Q: What does DFT (r2SCAN) give for a Ga atom (bonded to 4 O; 3.81 Å from the defect) at an O vacancy holding one H (charge +1; as H on metal; the missing O was bonded to 2 In and 2 Zn; nearest metals Zn at 1.7 Å, Zn at 2.0 Å, In at 2.1 Å, In at 3.0 Å and In at 3.5 Å) in a-InGaZnO4 (cooling rate 270 K/ps) (remark: not checked against measurements; a learned potential made the glass; without the cell's charged background, about 0.2 eV higher per unit of positive charge; with the core hole its sign may differ)?
A: The initial-state Ga 1s core-level binding energy shift relative to the Ga average in the defect-free film is 0.03 eV and the Ga 1s BE shift (initial state only, same atom, defective minus pristine) is -0.24 eV.

Q: What does DFT (r2SCAN) give for a Ga atom (bonded to 6 O; 2.65 Å from the defect) at interstitial H (charge +1; as a hydroxyl; nearest metals Ga at 2.3 Å, Ga at 2.6 Å, Ga at 2.7 Å, Ga at 2.8 Å and Ga at 2.9 Å) in amorphous Ga2O3 (remark: not checked against measurements; a learned potential made the glass; includes a lasting rearrangement of the glass; without the cell's charged background, about 0.2 eV higher per unit of positive charge; with the core hole its sign may differ)?
A: The initial-state Ga 1s core-level binding energy shift relative to the Ga average in the defect-free film is -0.23 eV and the Ga 1s BE shift (initial state only, same atom, defective minus pristine) is 0.28 eV.